Simulation summary

B3LYP-D4/C-PCM with no outer waters predicts that the aqueous species Cd(C$_{4}$H$_{5}$O$_{6}$)(H$_{2}$O)$_{6}$⁺ (capped trigonal prismatic, singlet, ligand bound by 1 carboxyl O, protonated at alcohol O ×2 and carboxyl O; ligand, in any protonation state: L-tartrate) has a O-H bond length of the most positive H of 0.978 Å, a zero-point energy of 655.1 kJ/mol and a coordination number of Cd of 7. B3LYP-D4/C-PCM with no outer waters gives the aqueous species VO(H$_{2}$PO$_{4}$)(H$_{2}$O)$_{4}$⁺ (distorted octahedral, doublet, ligand bound by 1 phosphoryl O, protonated at phosphoryl O ×2; ligand, in any protonation state: phosphate) a O-H bond length of the most positive H of 0.972 Å, a zero-point energy of 374.9 kJ/mol and a coordination number of V of 6. B3LYP-D4/C-PCM with no outer waters predicts that the water-solvated [Co(C$_{4}$H$_{5}$NO$_{4}$)(H$_{2}$O)$_{3}$] complex (octahedral, quartet, ligand bound by 1 amine N and 2 carboxyl O; ligand, in any protonation state: L-aspartate) has a O-H bond length of the most positive H of 0.971 Å, a zero-point energy of 456.8 kJ/mol and a coordination number of Co of 6. B3LYP-D4/C-PCM with no outer waters predicts that [WO$_{2}$(C$_{7}$H$_{4}$O$_{3}$)(OH)$_{2}$]2- in aqueous media (distorted octahedral, singlet, ligand bound by 1 carboxyl O and 1 phenolic O; ligand, in any protonation state: salicylate) has a O-H bond length of the most positive H of 0.969 Å, a zero-point energy of 338.7 kJ/mol and a coordination number of W of 6. B3LYP-D4/C-PCM with no outer waters predicts that [WO$_{2}$(C$_{9}$H$_{6}$NO)(OH)$_{2}$]⁻(aq) (distorted octahedral, singlet, ligand bound by 1 phenolic O and 1 ring N; ligand, in any protonation state: 8-hydroxyquinolinate) has a O-H bond length of the most positive H of 0.969 Å, a zero-point energy of 426.7 kJ/mol and a coordination number of W of 6. B3LYP-D4/C-PCM with no outer waters gives [CeF5(OH)]2− in water (S = 0 state in an octahedral environment) a O-H bond length of the most positive H of 0.970 Å, a zero-point energy of 44.4 kJ/mol and a coordination number of Ce of 6. B3LYP-D4/C-PCM with no outer waters gives the water-solvated [Pt(C$_{2}$H$_{4}$NO$_{2}$)(OH)(H$_{2}$O)] complex (square planar, singlet, ligand bound by 1 amine N and 1 carboxyl O; ligand, in any protonation state: glycinate) a O-H bond length of the most positive H of 0.974 Å, a zero-point energy of 287.7 kJ/mol and a coordination number of Pt of 4. B3LYP-D4/C-PCM with no outer waters predicts that aqueous [Hg(C2O4)2(H2O)2]²⁻ (distorted square pyramidal, singlet, ligand bound by 3 carboxyl O; ligand, in any protonation state: oxalate) has a O-H bond length of the most positive H of 0.971 Å, a zero-point energy of 251.3 kJ/mol and a coordination number of Hg of 5. B3LYP-D4/C-PCM with no outer waters predicts that the [V(H$_{3}$SiO$_{4}$)(H$_{2}$O)$_{5}$]²⁺ complex in water (octahedral, triplet, ligand bound by 1 O, protonated at O ×3; ligand, in any protonation state: silicate) has a O-H bond length of the most positive H of 0.972 Å, a zero-point energy of 454.9 kJ/mol and a coordination number of V of 6. B3LYP-D4/C-PCM with no outer waters gives [Pt(SO$_{4}$)$_{2}$(H$_{2}$O)$_{2}$]2- in aqueous media (square planar, singlet, ligand bound by 2 sulfuryl O; ligand, in any protonation state: sulfate) a O-H bond length of the most positive H of 0.973 Å, a zero-point energy of 226.3 kJ/mol and a coordination number of Pt of 4. B3LYP-D4/C-PCM with no outer waters gives aqueous [Hg(NO3)(OH)(H2O)2] (distorted seesaw, singlet, ligand bound by 1 O; ligand, in any protonation state: nitrate) a O-H bond length of the most positive H of 0.970 Å, a zero-point energy of 193.7 kJ/mol and a coordination number of Hg of 4. B3LYP-D4/C-PCM with no outer waters predicts that [In(C$_{6}$H$_{18}$N$_{4}$)(H$_{2}$O)$_{2}$]3+ in water (distorted octahedral, singlet, ligand bound by 4 amine N; ligand, in any protonation state: triethylenetetramine) has a O-H bond length of the most positive H of 0.973 Å, a zero-point energy of 832.4 kJ/mol and a coordination number of In of 6.